DFT results

[HSE12s] tetragonal Pt2CuIn [No. 139], (100) facet, 8.1 Å thick film: calculated bandgap energy = 0.00 eV
[HSE06] hexagonal Hf4AlC2Te [No. 187], (11-20) facet, 8.4 Å thick film: calculated bandgap energy = 0.00 eV
[r2SCAN] monoclinic In4Bi [No. 12]: mean atomic volume = 28.4 Å^3/atom
[PBEsol] monoclinic Rh3Ni7 [No. 12]: polycrystalline P-wave velocity = 5.992 km/s, transverse elastic wave velocity in the polycrystal = 3.187 km/s, Debye temperature from elastic wave velocities = 470.1 K
[HSE06] 4H-germanium [No. 194], substitutional ruthenium impurity (Ru_Ge) (site 2 of 2), 1 out of 32: ΔE_sub = 1.43 eV
[PBEsol] RbNbCl6 [R-3m]: lattice parameter a = 9.613 Å, c-axis lattice parameter = 8.608 Å
[PBEsol] monoclinic Rb2KNaCu2As2 [No. 6]: ΔH_f = -0.28 eV per atom
[PBEsol] orthorhombic WMo2Si6 [No. 69], (010) facet, 7.8 Å thick film: work function Φ = 4.49 eV
[HSE06] tetragonal HfMoO4 [No. 141], (110) facet, 3.5 Å thick film: electron affinity = 2.34 eV
[r2SCAN] cubic Au3Cu [No. 221], palladium substitutional on copper (Pd_Cu), 1 out of 8: ΔE_sub = -0.22 eV
[HSE06] triclinic CdZnSeTe [No. 1], neutral missing zinc atom (v_Zn) (site 1 of 4), supercell of 32 atoms: calculated largest eigenvalue gap in the neighborhood of the Fermi level = 1.330 eV, calculated E_LUMO − E_HOMO = 0.000 eV
[r2SCAN] tetragonal Hf3Co2Cu [No. 123], (110) facet, 6.7 Å thick film: density of states N(E) averaged over approximately E_F ± 0.2 eV = 0.735 states/eV per atom
[LDA] hexagonal BaSr2Ag6 [No. 191] (remark: doubtful: it includes the strain energy of another functional's geometry): ΔH_f = -0.22 eV per atom
[PBEsol] tetragonal NiPt [No. 141], (001) facet, 3.8 Å thick film: density of states N(E) averaged over approximately E_F ± 0.2 eV = 1.626 states/eV per atom, spin polarisation near the Fermi level = -51.78 %, largest on-site spin moment = 0.821 μ_B, magnetocrystalline anisotropy per atom (positive favours an easy axis over an easy plane) = -2.829 meV atom⁻¹, MCA energy per film area (positive: easy axis, negative: easy plane) = -13.34 mJ/m², orbital moment m_orb of the most strongly magnetic element = 0.038 μ_B
[r2SCAN+SOC] monoclinic Au6Ag2In [No. 12], (001) facet, 8.2 Å thick film: work function Φ = 5.02 eV
[HSE06] cubic IrNiSi [No. 216], (110) facet, 3.8 Å thick film (remark: doubtful: it includes the strain energy of another functional's geometry): surface energy per unit area = 2.34 J/m2
[HSE06] monoclinic Ta4W3Mo4 [No. 12], neutral tantalum-on-molybdenum antisite (Ta_Mo) (next to 3 Mo, 2 Ta and 3 W), supercell of 44 atoms: density of states N(E) averaged over approximately E_F ± 0.4 eV = 0.475 states/eV per atom
[LDA] TiSSe, nitrogen substitutional on sulfur (N_S) in a sheet, 1 out of 12 (remark: doubtful): work function Φ = 5.80 eV
[DD-PBE0] cubic SrSiO3 (strontium metasilicate) [No. 221], gadolinium substitutional on strontium (Gd_Sr), 1 out of 8 (remark: doubtful): total spin magnetic moment of the cell = 7 μ_B, largest on-site spin moment = 6.980 μ_B
[HISS+SOC] hexagonal ScPtNiGa [No. 186], (10-10) facet, 10.8 Å thick film: work function Φ = 3.80 eV
[rev-vdW-DF2] orthorhombic TaRhGe [No. 62], (010) facet, 3.8 Å thick film: work function Φ = 4.68 eV
[HSE06] trigonal Ba3Cu4P4 [No. 164], arsenic substitutional on phosphorus (As_P) (3-fold site), 1 out of 12: ΔE_sub = -0.05 eV
[mBEEF] BaScAuTe3 [P21/m], (010) surface, 13.0 Å film: VBM depth below vacuum = 4.94 eV
[r2SCAN] monoclinic Cu2ZnIn2S5 [No. 8]: density = 4.629 g cm⁻³, nearest-neighbor distance averaged over all atoms = 2.336 Å, lattice parameter a = 20.26 Å, lattice constant b = 3.911 Å, c-axis lattice parameter = 5.475 Å, interaxial angle β in the conventional cell = 105.7 °
[PBEsol] tetragonal IrZn8 [No. 139], (100) facet, 16.3 Å thick film: work function Φ = 4.09 eV
[PBEsol] tetragonal MnNiP [No. 129], (001) facet, 11.6 Å thick film: surface energy per unit area = 2.17 J/m2
[r2SCAN+SOC] monoclinic YSc2InN [No. 10], tungsten substitutional on scandium (W_Sc), 1 out of 12 (remark: doubtful: it includes the strain energy of another functional's geometry): ΔE_sub = 3.03 eV
[PBEsol] tetragonal Ti4MoAl3 [No. 123], lead substitutional on aluminum (Pb_Al) (site 2 of 3), 1 out of 12: density of states N(E) averaged over approximately E_F ± 0.4 eV = 0.782 states/eV per atom
[PET-OMAD-S (machine-learned potential)] tetragonal V2WSi2 [No. 127], (100) facet, 12.9 Å thick film: surface energy per unit area = 2.60 J/m2
[r2SCAN+rVV10] tetragonal RaAgSF [No. 129], mercury substitutional on silver (Hg_Ag), 1 out of 8: total spin magnetic moment of the cell = 1 μ_B, largest on-site spin moment = 0.226 μ_B
[PBEsol] monoclinic Ru6ZnSi5 [No. 12], lead substitutional on silicon (Pb_Si) (site 1 of 3), 1 out of 10: ΔE_sub = 3.87 eV
[MS-PBEl] tetragonal MgPt6Bi [No. 123]: density of states N(E) averaged over approximately E_F ± 0.4 eV = 0.520 states/eV per atom